Simulation summary

Q: What does HSE give for a defect pair of S at the N position and As at the N position in GaN?
A: The binding energy (positive if they attract) (Fermi level at the valence band's top) is -0.26 eV, the binding energy (positive if they attract) (Fermi level at mid-gap) is -0.03 eV, the binding energy (positive if they attract) (Fermi level at the conduction band's bottom) is -0.03 eV and the binding energy (positive if they attract) (between neutral defects) is -0.03 eV.

Q: What does r²SCAN give for N on O's site next to Si on Hf's site in monoclinic HfO2 [P21/c] (remark: N_O–Si_Hf(+5) can rearrange into a lower defect)?
A: The binding energy (positive if they attract) (N_O(+4) + Si_Hf(+1) → N_O–Si_Hf(+5)) is 2.22 eV.

Task: estimate the r²SCAN result for a defect pair of the H interstitial and a vacant Al site in theta-Al$_2$O$_3$ [C2/m] (remark: v_Al(-3) may not be converged).
Answer: binding energy (positive if they attract) (v_Al(-3) + H_i(+1) → v_Al–H_i(-2)) 3.14 eV

Task: estimate the HSE result for a defect pair of Li at the Zn position and In at the Zn position in OZn (remark: Li_Zn probably holds its hole too weakly here).
Answer: binding energy (positive if they attract) (In_Zn(+1) + Li_Zn(-1) → In_Zn–Li_Zn(0)) 0.56 eV

Q: What does HSE give for a defect pair of F at the C position and B at the C position in 4H-CSi [P6$_3$mc]?
A: The binding energy (positive if they attract) (Fermi level at the valence band's top) is 0.90 eV, the binding energy (positive if they attract) (Fermi level at mid-gap) is 0.90 eV, the binding energy (positive if they attract) (Fermi level at the conduction band's bottom) is 0.50 eV and the binding energy (positive if they attract) (between neutral defects) is 3.17 eV.

Q: What does r²SCAN give for a defect pair of Zn at the Sn position and N at the O position in cassiterite (O$_2$Sn) (remark: N_O–Zn_Sn(+5) may not be converged; N_O(+4) may not be converged; the host may rearrange around N_O(+4))?
A: The binding energy (positive if they attract) (N_O(+4) + Zn_Sn(+1) → N_O–Zn_Sn(+5)) is 4.06 eV.

Q: What does HSE give for a defect pair of O at the N position and Be at the B position in BN [F-43m]?
A: The binding energy (positive if they attract) (Fermi level at the valence band's top) is 1.54 eV, the binding energy (positive if they attract) (Fermi level at mid-gap) is 1.54 eV, the binding energy (positive if they attract) (Fermi level at the conduction band's bottom) is 0.78 eV and the binding energy (positive if they attract) (between neutral defects) is 6.97 eV.

Q: What does HSE give for Au on Si's site next to Sb on Si's site in diamond cubic Si [Fd-3m]?
A: The binding energy (positive if they attract) (Au_Si(0) + Sb_Si(+1) → Au_Si–Sb_Si(+1)) is 0.24 eV, the binding energy (positive if they attract) (Au_Si(-1) + Sb_Si(+1) → Au_Si–Sb_Si(0)) is 0.62 eV and the binding energy (positive if they attract) (Au_Si(-1) + Sb_Si(+1) + e⁻ → Au_Si–Sb_Si(-1)) is 0.99 eV.

Q: What does r²SCAN give for a defect pair of the F interstitial and a substitutional Sb impurity in Ge?
A: The binding energy (positive if they attract) (Sb_Ge(+1) + F_i(-1) → Sb_Ge–F_i(0)) is 0.41 eV.

Q: What does HSE give for a defect pair of Y at the Zr position and Hf at the Zr position in monoclinic O$_2$Zr [P2$_1$/c] (remark: the host may rearrange around Y_Zr(+1))?
A: The binding energy (positive if they attract) (Hf_Zr(0) + Y_Zr(+1) → Hf_Zr–Y_Zr(+1)) is 0.01 eV.

Q: What does PBE0 give for a defect pair of the Li interstitial and Mg at the Si position in alpha-quartz O$_2$Si?
A: The binding energy (positive if they attract) (Mg_Si(-1) + Li_i(+1) → Mg_Si–Li_i(0)) is 1.73 eV and the binding energy (positive if they attract) (Mg_Si(-2) + Li_i(+1) → Mg_Si–Li_i(-1)) is 2.75 eV.

Task: estimate the HSE result for a defect pair of a vacant In site and C at the P position in InP (remark: C_P–v_In(0) can rearrange into a lower defect; C_P–v_In can rearrange into a lower defect; v_In(0) can rearrange into a lower defect; the host may rearrange around v_In(0); v_In can rearrange into a lower defect).
Answer: binding energy (positive if they attract) (between neutral defects) 1.88 eV

Q: What does r²SCAN give for an oxygen divacancy in bixbyite In$_2$O$_3$?
A: The binding energy (positive if they attract) (v_O(+2) + v_O(+2) → v_O–v_O(+4)) is -1.21 eV and the binding energy (positive if they attract) (v_O(+1) + v_O(+1) → v_O–v_O(+2)) is 0.71 eV.

Q: What does r²SCAN give for a defect pair of a vacant N site and B at the Si position in β-N$_4$Si$_3$?
A: The binding energy (positive if they attract) (B_Si(-1) + v_N(+3) → B_Si–v_N(+2)) is 4.03 eV and the binding energy (positive if they attract) (B_Si(-1) + v_N(+1) → B_Si–v_N(0)) is 2.80 eV.

Q: What does r²SCAN give for a defect pair of a native O interstitial and F at the O position in β-Ga$_2$O$_3$ (remark: F_O–O_i(-1) has rearranged away from the named sites)?
A: The binding energy (positive if they attract) (F_O(+1) + O_i(-2) → F_O–O_i(-1)) is 2.85 eV.

Task: estimate the r²SCAN result for C on N's site next to Ge on Al's site in wurtzite AlN [P63mc].
Answer: binding energy (positive if they attract) (C_N(0) + Ge_Al(+1) → C_N–Ge_Al(+1)) 0.69 eV, binding energy (positive if they attract) (C_N(-1) + Ge_Al(+1) → C_N–Ge_Al(0)) 1.47 eV and binding energy (positive if they attract) (C_N(-1) + Ge_Al(-1) → C_N–Ge_Al(-2)) 0.16 eV

Task: estimate the HSE result for a defect pair of Y at the Hf position and Mg at the Hf position in HfO$_4$Zr [Pc] (ordered alloy phase) (remark: Mg_Hf–Y_Hf can rearrange into a lower defect; the host may rearrange around Mg_Hf(0)).
Answer: binding energy (positive if they attract) (Mg_Hf(0) + Y_Hf(-1) → Mg_Hf–Y_Hf(-1)) 0.91 eV

Q: What does r²SCAN give for a defect pair of Si at the Ga position and O at the As position in AsGa?
A: The binding energy (positive if they attract) (O_As(+1) + Si_Ga(+1) → O_As–Si_Ga(+2)) is 0.16 eV.

Q: What does PBE0 give for a defect pair of B at the Si position and B at the Si position in sinoite (N$_2$OSi$_2$) (remark: the host may rearrange around B_Si–B_Si(+1))?
A: The binding energy (positive if they attract) (B_Si(0) + B_Si(+1) → B_Si–B_Si(+1)) is 2.07 eV.

Q: What does PBE0 give for a defect pair of a vacant Ge site and Sb at the Ge position in tetragonal GeO$_2$ (remark: the host may rearrange around Sb_Ge–v_Ge(+1); v_Ge(0) can rearrange into a lower defect; the host may rearrange around v_Ge(0); v_Ge can rearrange into a lower defect)?
A: The binding energy (positive if they attract) (Sb_Ge(+1) + v_Ge(0) → Sb_Ge–v_Ge(+1)) is 0.67 eV.

Q: What does HSE give for a defect pair of B at the Si position and Al at the Si position in HfO$_4$Si [I4$_1$/amd] (remark: Al_Si–B_Si can rearrange into a lower defect)?
A: The binding energy (positive if they attract) (Fermi level at mid-gap) is -0.26 eV, the binding energy (positive if they attract) (Fermi level at the conduction band's bottom) is -0.26 eV and the binding energy (positive if they attract) (between neutral defects) is 0.73 eV.

Q: What does r²SCAN give for a defect pair of a vacant La site and N at the O position in rhombohedral AlLaO$_3$?
A: The binding energy (positive if they attract) (N_O(+3) + v_La(-2) → N_O–v_La(+1)) is 3.41 eV, the binding energy (positive if they attract) (N_O(0) + v_La(-3) → N_O–v_La(-3)) is 0.24 eV and the binding energy (positive if they attract) (N_O(-1) + v_La(-3) → N_O–v_La(-4)) is -0.50 eV.

Q: What does HSE give for a defect pair of Mg at the Cu position and Mg at the Cu position in cuprite (Cu$_2$O)?
A: The binding energy (positive if they attract) (Mg_Cu(+1) + Mg_Cu(+1) → Mg_Cu–Mg_Cu(+2)) is 0.14 eV.